Calculated properties

Task: estimate the r²SCAN+rVV10//rev-vdW-DF2 result for the reaction HCOOH* → HCOO* + H* on Mo(110) precovered with 2.3 (Cp) per nm² (1.75 nm² cell) (remark: the same calculation in rev-vdW-DF2 missed its lab check on clean surfaces' barriers).
Answer: activation energy (Ea) relative to the adsorbed reactant state 0.45 eV and transition-state energy relative to the separately adsorbed products 1.88 eV

Task: estimate the LAK on r²SCAN geometries result for a Ga atom (neighbours O at 1.84, 1.85, 1.86 and 2.03 Å; nearest metal Ga at 2.82 Å; 1.96 Å from the defect) at an O vacancy holding one H (charge 0; as H on metal; the missing O was bonded to 2 In, 1 Ga and 1 Zn; nearest metals Zn at 1.9 Å, Ga at 2.0 Å, In at 2.1 Å, In at 2.2 Å and Ga at 3.7 Å) in amorphous In-Ga-Zn oxide (In:Ga:Zn = 3:1:2) (remark: not checked against measurements; a learned potential made the glass; it may ionize in a larger cell; the isotropic part lacks core polarization; this form is never the stable one in HSE06).
Answer: isotropic component of the ⁶⁹Ga hyperfine coupling tensor 111 MHz, smallest-magnitude principal component of the ⁶⁹Ga HFC tensor 98.0 MHz, principal ⁶⁹Ga HFCC (middle in magnitude) 100 MHz and ⁶⁹Ga HFC tensor principal value of greatest magnitude 134 MHz

Task: estimate the rev-vdW-DF2 result for an ordered monolayer of the amine C8H19N (R-NH2 → RNH2*, R = octyl) on bare (100)-oriented TiN surface (molecular coverage 3.2 nm⁻², 2 per periodic cell) (remark: this kind of calculation missed its lab check; such changes were mostly too negative).
Answer: overlayer-induced change in work function ΔW -1.44 eV

Task: estimate the r²SCAN+rVV10 result for the etch step (*Si)3SiF + HCl(g) → (*Si)2SiClF + *SiH (HCl breaking the Si-Si back bond) on Si(111) covered by 1 ML H (one per top Si atom) (1.15 nm² surface cell).
Answer: Si-Cl distance of the newly formed bond in the product 2.08 Å and Si-H distance of the newly formed bond in the product 1.50 Å